Simulation summary

We ran ωB97M-V without VV10//ωB97X-D3(BJ) on gaseous Mo(NtBu)(NMe2)2 (name: (tert-butylimido)bis(dimethylamido)molybdenum) (remark: not checked against measurements; a ground state's spin is unsure) and found that its isotropic static electronic polarizability is 27.8 Å³.